CoAuSn2 [P-3m1] by PBEsol → energy of formation -0.17 eV per atom
ordered Ge0.125Si0.875 [I-43m] by r²SCAN+rVV10 → net moment 0.00 μB per atom
magnesium nickel arsenide (MgNi4As2) [P4_2/mnm], (211)-oriented surface by RPBE → adsorption energy of H by RPBE -0.46 eV, adsorption energy of N by RPBE 0.43 eV, adsorption energy of H less that of N by RPBE -0.88 eV
yttrium carbide (Y4C3) [Pm-3m], spin polarisation off by r2SCAN → density 4.99 g/cm³, cohesive energy 5.86 eV/atom, states at Fermi level 0.606 per eV per atom
Ga3Nb12SbO36 [Cm] by r²SCANh → calculated band gap 3.04 eV
calcium gold antimonide (Ca2Au6Sb) [P-3m1], compare: mixture by BEEF-vdW against the same mixture relaxed again → energy in BEEF-vdW above the mixture of its competing phases 12 meV per atom
tin selenide (Sn5Se7) [C2/m] by r²SCAN+rVV10 → density 5.93 g/cm³, energy above competing phases 28 meV/atom, cohesive energy 3.45 eV/atom, states at Fermi level 0.19 per eV per atom
Fe3Co7 intermetallic [C2/m], (010)-oriented surface by r2SCAN → adsorption energy of H by r2SCAN -0.62 eV, adsorption energy of S by r2SCAN -2.33 eV, adsorption energy of H less that of S by r2SCAN 1.71 eV